Computed values

Within LDA, 1L-SnTe in the SnS-type phase (at -2% strain along the armchair axis with the other axis held, in a form with no polar shift, on the polar form's lattice) (remark: not checked against measurements; it has no polar well) is found to have a ΔE vs. the polar structure of 0.00 meV per 4-atom cell.

Within r²SCAN+rVV10, 1L-GeSe in the SnS-type phase (at +4% biaxial strain, in a form with the cell's two metals shifted opposite ways, on the polar form's lattice) (remark: not checked against measurements) is found to have a ΔE vs. the polar structure of 207.97 meV per 4-atom cell.

SnS-type monolayer SnS (at +4% strain along the armchair axis with the other axis held, in a form with the polar displacement turned along the zigzag axis, on the polar form's lattice) was studied in r²SCAN+rVV10 (remark: not checked against measurements), where its ΔE vs. the polar structure equals 224.57 meV per 4-atom cell.

Within LDA, 1L-GeS in the SnS-type phase (nonpolar phase at the polar phase's lattice constants, under +4% biaxial strain) (remark: not checked against measurements) is found to have a ΔE vs. the polar structure of 175.35 meV per 4-atom cell.

1L-SnSe in the SnS-type phase (nonpolar phase at the polar phase's lattice constants, under +2% biaxial strain) was studied in HSE06 on r²SCAN+rVV10 geometries (remark: not checked against measurements), where its ΔE vs. the polar structure equals 117.91 meV per 4-atom cell.